Bi2RuFeO6 in R3, no. 146, cobalt substitutional on ruthenium, 1 in 4 by GGA-PBE (remark: not the ground state; doubtful) => substitution energy -0.47 eV
YSc2N3 in I4/mmm, no. 139, carbon substitutional on nitrogen (next to 5 Sc and 1 Y), 1 in 15 by GGA-PBEsol => substitution energy 4.02 eV
RbCu4S3 in P4/mmm, no. 123, phosphorus substitutional on sulfur (8-fold site), 1 in 12 by GGA-PBEsol => substitution energy -0.03 eV
TiPtS2Se2 in P-3m1, no. 164, antimony substitutional on platinum, 1 in 4 by vdW-DF-C09 (remark: doubtful: it includes the strain energy of another functional's geometry) => substitution energy 0.77 eV
AlTlS2 in P6_3/mmc, no. 194, indium substitutional on aluminum, 1 in 8 by r2SCAN meta-GGA => substitution energy 1.39 eV
Ba2TiSnO6 in Fm-3m, Bi substituting for Sn, 1 in 4 by MACE-MPA-0 (machine-learned potential) => substitution energy 2.46 eV
HfTiSi4 in Amm2, Ta substituting for Hf, 1 in 9 by GGA-PBE => substitution energy 0.81 eV
zincblende ZnO, mercury substitutional on zinc, 1 in 16 by PBE+D3(BJ) (remark: doubtful: it includes the strain energy of another functional's geometry) => substitution energy 2.63 eV